Computed values

We ran rev-vdW-DF2 on SiI2CH3 adsorbed on Mo(110) and found that its nearest-neighbour I_ads–Mo_surf distance is 2.84 Å, its longest C-H bond length in the adsorbate is 1.11 Å, its intra-adsorbate C–Si bond length is 1.90 Å and its longest Si-I bond length in the adsorbate is 2.84 Å.